Simulation summary

Crystal & Space group & Case & Method & Remark & Result \\
\hline
ZrTiNbN$_{3}$ & Imm2 & (001) plane strained biaxially by -0.8% & MACE-MPA-0 (machine-learned potential) & - & strain energy per atom 1.746 meV atom⁻¹; mean biaxial stress (tension positive) -3.225 GPa \\
B8 FeO & - & uniaxial strain ∥ [11$\bar{2}$0]: +1.5% & PET-OMat-S (machine-learned potential) & doubtful: it relaxed to a cell whose proportions differ from the given one's by over 8% & strain energy per atom -3.185 meV atom⁻¹; uniaxial stress σ (positive in tension) 2.303 GPa \\